Calculated properties

r2SCAN meta-GGA gives iron diffusion along the Σ5 (310)[001] symmetric tilt grain boundary in fcc copper (remark: this method missed its lab check) a segregation energy from the Cu lattice interior, most stable bulk site as reference (negative = stable segregation) of -0.27 eV.
transition-state theory on optB88-vdW//r2SCAN+rVV10 (no better than guessing on published processes) gives the initial uptake of tricarbonyl(trimethylenemethane)ruthenium with no inhibitor on bare Ru(0001) versus α-cristobalite SiO2(101) with 4.9 Si-H per nm² (10 Pa precursor partial pressure) (remark: r2SCAN+rVV10 missed its lab check on sticking probabilities; first steps on ideal surfaces, not a film's selectivity; this approach missed its lab check on selectivity; uptake on H-terminated cristobalite may be too high; uptake on Ru(0001) may be too high) a log10 of the uptake rate on Ru(0001) over that on H-terminated cristobalite (150 °C) of 18.9, a log10 of the uptake rate on Ru(0001) over that on H-terminated cristobalite (250 °C) of 15.9 and a log10 of the uptake rate on Ru(0001) over that on H-terminated cristobalite (350 °C) of 13.8.
a collision-limit estimate on ωB97M-V//PBE0-D3(BJ) predicts that the gas-phase reaction In(allyl) → In + allyl (remark: not checked against measurements; spin-orbit coupling is treated only roughly) has a log10(k∞,max/s⁻¹) at 200 °C of -4.1, a log10(k∞,max/s⁻¹) at 300 °C of -0.6 and a log10(k∞,max/s⁻¹) at 400 °C of 1.8.
r2SCAN+rVV10 gives wurtzite AlN with Ga on 16.7% of the cation sites (stress-free, one quasi-random Al40Ga8N48 cell) a mean basal-plane Born effective charge of Al (⊥ c) of 2.54 e, an average Born effective charge of Al along the c axis of 2.69 e, a mean basal-plane Born effective charge of Ga (⊥ c) of 2.54 e, an average Born effective charge of Ga along the c axis of 2.69 e, a mean basal-plane Born effective charge of N (⊥ c) of -2.54 e and an average Born effective charge of N along the c axis of -2.69 e.
r2SCAN+rVV10 gives the reaction Hf* + 4 F* + CO(g) → Hf vacancy + HfF4(CO)(g) at a top Hf atom (originally bonded to already come out onto the surface, 6.3 Å from its site, and has 6 F) on fluorine-terminated m-HfO2(-111) with a F surface density of 18.3 nm⁻² (reconstructed surface, 1.31 nm² cell) (remark: not checked against measurements; the surface has many rebuilt forms, and lower ones may exist; the surface is metastable, as it has a lower form) an energy change of the overall reaction per etched atom of 2.49 eV.
harmonic transition-state theory on RPBE//rev-vdW-DF2 gives the reaction Mo(C6H6)2* → Mo(cyclo[CCHCHCHCHCH])(C6H6)* + H* on Mo/N-terminated β-Mo2N(001) (remark: the reactant is unbound in this method, so this means little) a base-10 logarithm of the forward reaction rate constant in s⁻¹ at 200 °C of 10.4, a base-10 logarithm of the forward reaction rate constant in s⁻¹ at 300 °C of 10.9 and a base-10 logarithm of the forward reaction rate constant in s⁻¹ at 400 °C of 11.2.
r2SCAN meta-GGA predicts that WC [P-6m2, #187] (WC-type, (0001)[1-100] shear, other stress components relaxed) has a normal strain ε_n across the shear plane at γ = 1.4% of 0.0 %, a normal strain ε_n across the shear plane at γ = 3.5% of 0.0 %, a normal strain ε_n across the shear plane at γ = 7% of 0.2 %, a normal strain ε_n across the shear plane at γ = 10.5% of 0.4 %, a normal strain ε_n across the shear plane at γ = 12.2% of 0.6 % and a normal strain ε_n across the shear plane at γ = 14% of 0.7 %.
ωB97M-V//ωB97X-D3(BJ) gives gaseous W(OH) (name: hydroxotungsten) (remark: a ground state's spin is unsure) a W 6s contribution to the orbital from which the electron is removed in vertical ionisation of 85 %, a W 5d contribution to the orbital from which the electron is removed in vertical ionisation of 12 % and a r_rms of the orbital vacated on vertical ionisation of 1.9 Å.
BEEF-vdW on rescaled rev-vdW-DF2 geometries predicts that N incorporated at one Si lattice site in the uppermost plane of the Si-terminated (111) facet of C54 TiSi2 (a < b < c setting, N relaxes off-site) (remark: the same calculation in rev-vdW-DF2 missed its lab check on pure metals; the clean surface is partly reconstructed; reference state: metastable, as a structure with a displaced host atom lies lower) has an energy change on moving the impurity to this site from an equivalent site 4.4 Å below the surface of -2.16 eV.
LAK + Landauer transport gives Cu impurity at the fcc Rh Σ9 (221)[1-10] symmetric tilt GB (substitutional solute on the Rh site, 1.15 atoms nm⁻²) (remark: the same calculation in r2SCAN missed its lab check on pure metals' clean boundaries; may not be converged) an additional specific resistance due to the solute of 0.050 fΩ m², an ASR (area-specific resistance) of 0.446 fΩ m², a mean electron reflection probability of 50.4 % and a conductance per area from the Landauer formula of 1.128 ×10¹⁵ S/m².
CCSD(T)//ωB97X-D3(BJ) gives the gas-phase dissociative ionization e⁻ + SbEt3 → SbEt2⁺ + C2H5 + 2 e⁻ (remark: not checked against measurements) a thermodynamic threshold energy at 0 K of 9.67 eV.
r2SCAN+rVV10 gives the etch step (*Si)2(*SiCl)SiCl + HCl(g) → (*Si)(*SiCl)SiCl2 + *SiH (HCl breaking the Si-Si back bond; biaxially strained by +2%) on (2×1) Si(100) with one chlorine atom chemisorbed on each atom of the surface dimers (supercell cross-section 1.23 nm²) a Si-Cl distance at the transition state (a bond that the reaction forms) of 2.95 Å, a Si-H distance at the transition state (a bond that the reaction forms) of 1.71 Å, a scissile Cl–H bond length in the transition structure of 1.82 Å, a scissile Si–Si bond length in the transition-state geometry of 2.75 Å and a lower bound on the wavenumber of the unstable (imaginary) mode at the TS of 548 cm-1.